Simulation summary

Calculations on N substituting for O at the 180° domain wall on (010) in ferroelectric orthorhombic (Pca2_1) HfO2 (tetragonal mode preserved across the wall, polar layers in registry, charge state -1, defect at (0.25, 0.25, 0.25) in the nonpolar parent cell, 4-fold coordinated O site, one defect per 53 Å² of wall, wall motion with O remaining inside its cation tetrahedron) with LDA on r2SCAN+rVV10 geometries (remark: not checked against measurements; uncorrected for its images' field, which can attract the wall; may be far too low, as this method favours a form midway through the step) yield an energy barrier for the domain wall to step through the defect in the easier direction of 0.196 eV and a migration barrier for the domain-wall step through the defect, harder direction of 0.405 eV. With LDA on r2SCAN+rVV10 geometries, we obtain for Ti in place of Al at the 180° domain wall on (10-10) in wurtzite AlN (the zigzag inversion boundary IDB*, charge +1, one defect per 185 Å² of wall, wall moving held flat) (remark: not checked against measurements; uncorrected for its images' field, which can attract the wall) an energy barrier for the domain wall to step through the defect in the easier direction of 5.329 eV, a migration barrier for the domain-wall step through the defect, harder direction of 5.355 eV, an overall energy barrier for the domain wall to pass the defect, easier direction of 5.861 eV and a ΔE_barrier for the DW to pass the defect, overall, harder direction of 5.861 eV. With PBEsol on r2SCAN+rVV10 geometries, we obtain for Ce in place of Zn at the 180° domain wall on (21-30) in wurtzite ZnO (an IDB* with a kink every 2½ cells, whose step moves those kinks, charge +2, one defect per 89 Å² of wall) (remark: not checked against measurements; one structure has almost no gap; uncorrected for its images' field, which can attract the wall) an energy barrier for the domain wall to step through the defect in the easier direction of 0.075 eV, a migration barrier for the domain-wall step through the defect, harder direction of 0.076 eV, an overall energy barrier for the domain wall to pass the defect, easier direction of 0.753 eV and a ΔE_barrier for the DW to pass the defect, overall, harder direction of 0.757 eV. With r2SCAN+rVV10, we obtain for Mn_Zn at the 180° (21-30) domain wall in wurtzite ZnO (IDB*-type boundary kinked every 2½ cells, advancing by displacement of its kinks, defect in the 0 charge state, 89 Å² of wall per defect) (remark: not checked against measurements) an energy barrier for the domain wall to step through the defect in the easier direction of 0.462 eV, a migration barrier for the domain-wall step through the defect, harder direction of 0.463 eV, an overall energy barrier for the domain wall to pass the defect, easier direction of 0.514 eV, a ΔE_barrier for the DW to pass the defect, overall, harder direction of 0.531 eV and a clean-wall barrier for an equal wall area of 0.491 eV.